Pb5C4Ge (I-4m2, #119); HSE06 hybrid DFT; V/N 20.8 Å^3/atom
Cd2Pb2SnS5 (R3m); PET-OMat-S+D3(BJ) (machine-learned potential); V/N 23.1 Å^3/atom
AlBAs2 (P-4m2, #115), -0.75% equibiaxial strain in (001); DFT (PBEsol); V/N 17.7 Å^3/atom
W2C3 (P6_3/mmc, #194); rVV10; V/N 10.0 Å^3/atom
Zn3Au2Y (P6/mmm, #191); DFT (PBEsol); V/N 17.5 Å^3/atom
PtPdCa2 (Fm-3m, #225); r2SCAN meta-GGA; V/N 21.0 Å^3/atom
ZnSrBaO2Br2 (Cm, #8); MS-PBEl; V/N 24.8 Å^3/atom
Zn2LaMg2 (I4/mmm, #139), -1% equibiaxial strain in (110); r2SCAN meta-GGA; V/N 22.7 Å^3/atom
AgYGaSn (Pmmm); MACE-MPA-0 (machine-learned potential); V/N 22.1 Å^3/atom
YAcRb2Te2S2 (P2/m, #10); PET-MAD-S 1.6 (machine-learned potential); V/N 35.6 Å^3/atom
SnHgCu2S2Te2 (Fmm2, #42); HISS; V/N 25.5 Å^3/atom
Ta2NbHfGe2 (Cmcm, #63), P = 2.5 GPa; BEEF-vdW; V/N 17.8 Å^3/atom